| Formula | Symmetry | System | Functional | V/N [A^3/atom] |
|---|---|---|---|---|
| ScMnFe₄ | F4̄3m | - | HSE12s | 16.4 |
| Zr₄CN | Cmmm | (010) in-plane biaxial strain of -2% | TM | 16.0 |
| La₃CuSnSe₇ | P6₃ | - | DFT (PBEsol) | 25.4 |
| GeGaSbSe | P3m1 | - | r²SCAN+rVV10 | 27.3 |
| CdHg₃SSeTe₂ | Cm | - | Stillinger-Weber (force field) | 29.9 |
| Al₄PNSb₂ | P4̄m2 | - | PET-OMat-S (machine-learned potential) | 21.4 |
| Ta₂FeCoNi₄ | Cmmm | - | r²SCAN+rVV10 | 12.1 |
| Ti2MoNi | Cmmm | - | r²SCAN+rVV10 | 14.5 |
| Li₄RaSb₂ | R3̄m | (0001) in-plane biaxial strain of +1% | DFT (PBEsol) | 25.3 |
| Zn₂Al₃GaO₈ | R3̄m | - | r²SCAN+D4 | 9.6 |
| SrCu₄P₂ | R3̄m | - | DFT (PBEsol) | 15.2 |
| K2MgCdP2 | P-4m2 | - | DFT (PBEsol) | 24.7 |